{"compound": "molybdenum disilicide (MoSi2)", "space_group": "I4/mmm", "system": "germanium atom occupying a molybdenum lattice site", "method": "RPBE on r²SCAN geometries", "remark": "not checked against measurements; may not be converged with the cell's size", "Ge impurity formation energy, referenced to bulk Ge and bulk Mo [eV]": 5.48}
{"compound": "ruthenium aluminide (RuAl)", "space_group": "Pm-3m", "system": "B trapped at a vacancy of Ru, B next to 7 Ru and 1 Al, one Al atom moved from its own site to a site of Ru, including the vacancy's formation, B taken from α-rhombohedral B, removed Ru referred to the pure element", "method": "RPBE on rescaled r²SCAN geometries", "remark": "not checked against measurements", "energy of solution ΔE_sol (ZPE not included) [eV]": 1.83}
{"compound": "cobalt (Co)", "space_group": "Fm-3m", "system": "carbon interstitial, ferromagnetic host, most favorable position, carbon adjacent to 6 cobalt atoms, with diamond as the carbon source", "method": "RPBE", "remark": "this method missed its lab check on heats of solution", "energy of solution ΔE_sol (ZPE not included) [eV]": 0.52}
{"compound": "additional Ca atom in F-doped silica glass (SiOF) with 7% F", "system": "in the 0 charge state, mean over the most stable site of each cell", "method": "DD-PBE0 on r²SCAN geometries", "remark": "not checked against measurements; the glass is a bond-switching model", "solution energy relative to a free Ca atom [eV]": -1.79}